At the r²SCAN+rVV10 level, Cd2SnSiAs4 (I-4) (at 600 K) shows a frequency below which heat is carried in 100 nm grains (50%) of 40 cm-1 and a frequency below which heat is carried in 100 nm grains (90%) of 102 cm-1.
According to r²SCAN+U, Co2FeGeO6 (R3, rhombohedral) (temp. 300 K) has a frequency below which heat is carried in 100 nm grains (50%) of 115 cm-1 and a frequency below which heat is carried in 100 nm grains (90%) of 235 cm-1.
According to DFT-r2SCAN, half-Heusler TaFeSb (temp. 600 K) has a frequency below which heat is carried in 100 nm grains (50%) of 106 cm-1 and a frequency below which heat is carried in 100 nm grains (90%) of 180 cm-1.
According to DFT-r2SCAN, CaGaB3O7 (Cmme) (at 300 K) has a frequency below which heat is carried in 100 nm grains (50%) of 159 cm-1 and a frequency below which heat is carried in 100 nm grains (90%) of 555 cm-1.
At the DFT-r2SCAN level, KZn4Sb3O12 (R3, rhombohedral) (temp. 300 K) shows a frequency below which heat is carried in 100 nm grains (50%) of 58 cm-1 and a frequency below which heat is carried in 100 nm grains (90%) of 171 cm-1.
According to DFT-r2SCAN, Ce3FeAlS7 (P63, hexagonal) (temp. 300 K) has a frequency below which heat is carried in 100 nm grains (50%) of 42 cm-1 and a frequency below which heat is carried in 100 nm grains (90%) of 133 cm-1.
At the DFT-r2SCAN level, La2GeO4(CO3) (P-1, triclinic) (temp. 300 K) shows a frequency below which heat is carried in 100 nm grains (50%) of 62 cm-1 and a frequency below which heat is carried in 100 nm grains (90%) of 235 cm-1.
According to DFT-r2SCAN, SrGe2B2O8 (Pnma, orthorhombic) (temp. 300 K) has a frequency below which heat is carried in 100 nm grains (50%) of 68 cm-1 and a frequency below which heat is carried in 100 nm grains (90%) of 245 cm-1.